Computed values

* Zn at the symmetric [1-100] tilt grain boundary with (11-23) boundary plane in hcp Ru, Γ = 1/0.83 atoms/nm²: r2SCAN meta-GGA (remark: this method missed its lab check) segregation energy from a substitutional site in bulk Ru (negative if bound) (most stable site) -0.92 eV